| compound | symmetry | system | theory | result |
|---|---|---|---|---|
| B1 K1 S2 (10-11) surface | R-3c | 10.7 Å thick | HSE12s | calculated direct gap Eg,dir 3.527 eV |
| Cd1 S3 Se1 Zn3 | Cm | - | DFT (LDA) | calculated direct gap Eg,dir 1.250 eV |
| Ge1 Sb2 Te4 | Pbam | sheet, 1L nanosheet | TASK | calculated direct gap Eg,dir 1.306 eV |
| Cu1 Mg1 P2 Y1 | P3m1 | - | DFT-r2SCAN | calculated direct gap Eg,dir 1.462 eV |
| Cs3 F6 Ir1 (010) surface | C2/m | 9.6 Å thick | HSEsol+SOC | calculated direct gap Eg,dir 2.913 eV |
| Mo3 Rb1 Se3 (0001) surface | P6_3/m | 4.5 Å thick | r²SCAN+D3(BJ)-ATM | calculated direct gap Eg,dir 0.228 eV |
| Mg2 S1 Se1 (010) surface | Pmmn | 10.6 Å thick | DFT-HSE06 | calculated direct gap Eg,dir 3.429 eV |
| RbSbF3Br | P-1 | (010) surface, 13.6 Å film | r²SCAN+D4 | calculated direct gap Eg,dir 4.336 eV |
| Bi1 In1 Se3 (100) surface | Pnma | 14.7 Å thick | DFT-HSE06 | calculated direct gap Eg,dir 1.714 eV |
| Sb2AsS2 | C2/m | sheet, 2 layers | HSE06+D3 | calculated direct gap Eg,dir 1.469 eV |
| K2Po | Fm-3m | (111) surface, 4.8 Å film | DFT-HSE06 | calculated direct gap Eg,dir 2.400 eV |
| Hf1 Se8 Zr3 | R-3m | sheet, thickness of 3 layers | HSE06+D3 | calculated direct gap Eg,dir 1.008 eV; directionally averaged hole effective mass (harmonic mean) 0.197 m_0 |